First-principles data

CH2C(CH)O adsorbed on Ru(10-11) by rev-vdW-DF2 -> total net Bader charge summed over the adsorbate atoms -0.92 e, work-function difference between the surface with and without the adsorbate, one adsorbate per 0.93 nm² -0.32 eV, highest-frequency harmonic mode of the adsorbate 3068 cm^-1